Formula & Symmetry & System & Functional & Remark & Result \\
\hline
beta-Si3N4 & P63/m & C on N's site, in its lowest form at each charge & DFT-HSE06 & not checked against measurements & change in formation energy at a hydrostatic volume change of -1.5% (charge -1, Fermi level at the valence band top) 88 meV; change in formation energy at a hydrostatic volume change of +1.5% (charge -1, Fermi level at the valence band top) -88 meV; change in formation energy at -2% biaxial strain in the (001) plane (charge -1, Fermi level at the valence band top) 112 meV; change in formation energy at +2% biaxial strain in the (001) plane (charge -1, Fermi level at the valence band top) -126 meV; change in formation energy at -1% strain under uniaxial stress along [100] in the most favourable orientation (charge -1, Fermi level at the valence band top) -43 meV; change in formation energy at +1% strain under uniaxial stress along [100] in the most favourable orientation (charge -1, Fermi level at the valence band top) -50 meV \\
atomic O adsorbed on amorphous Si2N2O with 1.7 NH2, 3.4 OH and 3.4 NH per nm² & - & areal density of adsorbates: 0.85 nm⁻² & ωB97M-V//r2SCAN+rVV10 & not checked against measurements; one small patch, and a learned potential made the glass; the surface is metastable, as it has a lower form; a bond of the surface opens & adsorption energy (negative if bound) -3.41 eV; adsorption energy (against half a free O2 molecule) -0.74 eV \\
gas-phase reaction Al(N(CH3)2)2(CH3O) → AlH(N(CH3)2)2 + HCHO & - & - & RPBE//PBE0-D3(BJ) & not checked against measurements & reaction enthalpy at 298 K 166.2 kJ/mol \\
clean platinum (111) surface & - & HfCl4 adsorbed on a full inhibitor layer of (dimethylamino)trimethylsilane (bound by SiMe3(NMe2) → SiC5H14N* + ½ H2; 1.8 per nm²), 1.67 nm² supercell & rev-vdW-DF2//r2SCAN+rVV10 & not checked against measurements; it binds more strongly between the inhibitors & molecular adsorption energy (negative if bound) -0.40 eV \\
amorphous multicomponent oxide with In, Ga and Zn cations in a mole ratio of 2:1:2 & - & O atom (bonded to 1 In, 1 Ga and 2 Zn; 3.57 Å from the defect) at interstitial H (charge +1; as a hydroxyl; nearest metals Ga at 2.4 Å, In at 2.4 Å, In at 2.7 Å, Zn at 2.8 Å and Zn at 3.0 Å) & DFT-r2SCAN & such values missed their lab check; a learned potential made the glass & quadrupole coupling C_Q of ¹⁷O -1.54 MHz; field-gradient asymmetry η 0.12 \\
diamond cubic Si & Fd-3m & interstitial Pt, charge +1, spin 1/2, about C2h symmetry & DD-PBE0 on HSE06 geometries & probably depends on the cell's size & net spin on all the Pt atoms 0.05 electrons; net spin on all the Si atoms 0.95 electrons \\
titanium nitride & No. 225 & unsupported nanowire of diameter 0.59 nm with its axis along [100], made, wire stoichiometry Ti$_6$N$_6$, 12 atoms in the 1D unit cell & DFT-r2SCAN & not checked against measurements & excess energy over the bulk crystal (0 K) 0.822 eV/atom; excess energy per nominal surface area (0 K) 2.03 J/m² \\
ligand exchange [TaO(OH)$_3$(H$_2$O)$_2$] + NO$_3$⁻ + H⁺ → [Ta(NO$_3$)(OH)$_4$(H$_2$O)] + H$_2$O in water & - & ligand, in any protonation state: nitrate & ωB97M-V/C-PCM//B3LYP-D4 with no outer waters and a literature proton hydration energy & not checked against measurements, and ωB97M-V/SMD's mean absolute error on binding constants is 8.1 log units & log10 of the equilibrium constant at 25 °C 3.9 \\